Simulation summary

DFT-LDA run on tetragonal NaLi3Se2 [P-4m2] finished: C33 = 65.31 GPa, C44 = 16.76 GPa, νH = 0.266, longitudinal wave velocity of the polycrystalline aggregate = 4.584 km/s, aggregate shear-wave velocity VS = 2.590 km/s, θD^el = 321.5 K
N12 run on tetragonal MnSn2 [I4/mcm] finished: magnetic moment = 0.61 Bohr magnetons per atom
OFR2 run on cubic TiV3 [Fm-3m] finished: formation energy from the elements = 0.08 eV/atom
r2SCAN meta-GGA run on trigonal Sc3GeTe2 [P-3m1] finished: ρλ along the c-axis = 22.52 10⁻¹⁶ Ω m²
HSE06 hybrid DFT run on triclinic BaAu2SiTe3Se [P1], +1.6% uniaxial strain along [100], other dimensions held finished: computed direct gap Eg,dir = 1.477 eV, strain energy Es = 0.827 meV per atom, tension-positive uniaxial stress = 0.497 GPa
HISS run on monoclinic Al2BiAsTe4 [P2/m] finished: mean atomic volume = 26.8 Å^3/atom
DFT (PBEsol) run on trigonal LaScNi2Sn2 [P-3m1], at 3 GPa (remark: without LO-TO splitting) finished: top zone-centre optical mode = 240 cm⁻¹
r2SCAN+D4 run on In3AlAs4 [R3m], +2.4% uniaxial strain along [11-20], other dimensions held finished: computed direct gap Eg,dir = 0.397 eV
DFT (PBEsol) run on tetragonal HfSi3C4 [P-4m2] (remark: doubtful) finished: ε∞ (isotropic average) = 9.730, long-wavelength index of refraction (isotropic average) = 3.119
MS1 run on YInGe2O7 [C2] finished: mean atomic volume = 13.5 Å^3/atom
HISS run on V2Al2Zn [P-1] (remark: doubtful: it relaxed to a cell whose proportions differ from the given one's by over 8%) finished: near-Fermi-level density of states (DOS, window half-width ≈ 0.4 eV) = 0.344 states/eV per atom, excess enthalpy over a mechanical mixture of C2/m V2Al3 and C2/m V2Zn3 = 70.67 meV per atom
r2SCAN+D3(BJ) run on trigonal InGa3Te3S [P3m1] finished: mean atomic volume = 29.5 Å^3/atom
HSE06 hybrid DFT run on monoclinic K2Ag2ThS4 [C2/m] finished: lattice parameter a = 15.15 Å, b lattice parameter = 4.183 Å, lattice parameter c = 7.749 Å, calculated density = 4.736 g/cc, mean nearest-neighbor separation = 2.751 Å, conventional-cell β = 110.9 deg
DFT (PBEsol) run on InAl3P3Sb [Amm2] finished: lowest q = 0 optical phonon frequency ν_opt (minus sign if imaginary) = 13.65 cm⁻¹
PET-MAD-S 1.6 (machine-learned potential) run on orthorhombic La2In3Ge [Pmm2] finished: mean atomic volume = 27.3 Å^3/atom
DFT (PBEsol) run on hexagonal WCoGe [P63mc] finished: formation energy from the elements = -0.01 eV/atom